Computed values

[r2SCAN+rVV10 with HSE06 band edges] film of InSb(100) on BaHBr(001): valence offset (film less substrate) = 2.21 eV, conduction offset (film less substrate) = -1.78 eV
[r2SCAN+rVV10 with HSE06 band edges] film of RhF3(01-12) on TeO3(01-12): valence offset (film less substrate) = 1.37 eV, conduction offset (film less substrate) = 1.43 eV